Computed values

Formula; System; Method; Remark; Result
BHN(C(CH3)(NCH3))(CH3)* → BN(C(CH3)(NCH3))(CH3)* + H* on the Ru(10-11) surface; -; harmonic transition-state theory on r²SCAN+rVV10//rev-vdW-DF2; the same calculation in rev-vdW-DF2 missed its lab check on barriers; "log10 of the forward rate constant in s⁻¹ at 200 °C 12.9; log10 of the forward rate constant in s⁻¹ at 300 °C 12.9; log10 of the forward rate constant in s⁻¹ at 400 °C 13.0; log₁₀(k_−1/s⁻¹), reverse step, per site with θ = 1 for each reacting adsorbate, T = 300 °C 7.3"
the reaction H2O* → OH* + H* on Ir(111) precovered with 7.8 CO per nm²; 1.03 nm² cell; harmonic transition-state theory on r²SCAN+rVV10//rev-vdW-DF2; "the same calculation in rev-vdW-DF2 missed its lab check on clean surfaces' barriers; the layer rearranges into a higher form than its reference, and a lower one may exist"; "log10 of the forward rate constant in s⁻¹ at 200 °C 3.8; log10 of the forward rate constant in s⁻¹ at 300 °C 5.2; log10 of the forward rate constant in s⁻¹ at 400 °C 6.3; log₁₀(k_−1/s⁻¹), reverse step, per site with θ = 1 for each reacting adsorbate, T = 300 °C 8.2; log10 of the reactive sticking coefficient at 300 °C, neglecting site blocking by the layer -6.3"
the reaction CoCp(CO)2* → CoCp(CO)* + CO* on Si-terminated CoSi2(111) precovered with 6.1 I per nm²; 1.49 nm² cell; harmonic transition-state theory on RPBE//rev-vdW-DF2; "the layer rearranges into a higher form than its reference, and a lower one may exist; the search may have missed a lower arrangement of the layer; may be too fast, as any rise to the separated fragments isn't counted; the reactant is unbound in this method, so this means little"; "log10 of the forward rate constant in s⁻¹ at 200 °C -29.4; log10 of the forward rate constant in s⁻¹ at 300 °C -22.6; log10 of the forward rate constant in s⁻¹ at 400 °C -17.8"
reaction Rh(EtCp)(cod)* → Rh(cod)* + (EtCp)* on Rh(111) precovered with 7.6 O per nm²; 1.57 nm² cell, cod: 1,5-cyclooctadiene; harmonic transition-state theory on rev-vdW-DF2; "this method missed its lab check on clean surfaces' barriers; includes a transfer of charge that depends on the cell, and is probably overstated; the layer has a lower arrangement that the search missed; the layer rearranges into a higher form than its reference, and a lower one may exist; the search may have missed a lower arrangement of the layer; the saddle is mainly another motion than the bond's breaking; may be too fast, as any rise to the separated fragments isn't counted"; "log10 of the forward rate constant in s⁻¹ at 200 °C -0.9; log10 of the forward rate constant in s⁻¹ at 300 °C 1.4; log10 of the forward rate constant in s⁻¹ at 400 °C 2.9"